Simulation summary

We ran r2SCAN on hexagonal B3C13Rb2 in P6/mmm, no. 191 and found that its net magnetic moment is 0.00 μB per atom.

We ran r2SCAN on triclinic Bi3O18SbSr8 in P-1, no. 2 and found that its net magnetic moment is 0.00 μB per atom.

When monoclinic AlGaO3 in C2/m, no. 12 is calculated with r²SCAN+rVV10, the net magnetic moment is 0.00 μB per atom.

We ran r²SCAN+rVV10 on orthorhombic Cd2MgSe3 in Cmc21, no. 36 and found that its net magnetic moment is 0.00 μB per atom.

When Ba2Ac3O2N2H in I4/mmm is calculated with r²SCAN+rVV10, the net magnetic moment is 0.00 μB per atom.

When hexagonal vanadium nitride in P63/mmc, no. 194 is calculated with r2SCAN, the net magnetic moment is 0.00 μB per atom.

We ran r²SCAN+rVV10 on monoclinic Cu2I6Th in C2/m, no. 12 and found that its net magnetic moment is 0.00 μB per atom.

When ZnH4As2O8 in I-42d is calculated with r2SCAN, the net magnetic moment is 0.00 μB per atom.

When orthorhombic AsCaO6Ta in Pna21, no. 33 is calculated with r2SCAN, the net magnetic moment is 0.00 μB per atom.

We ran r2SCAN on La12Ce4OTe31 in Cm (remark: the magnetic order is undecided) and found that its net magnetic moment is 0.00 μB per atom.

We ran r2SCAN on B3 beryllium telluride and found that its net magnetic moment is 0.00 μB per atom.

When tetragonal As12Ga14InSb3 in I-4, no. 82 is calculated with r²SCAN+rVV10, the net magnetic moment is 0.00 μB per atom.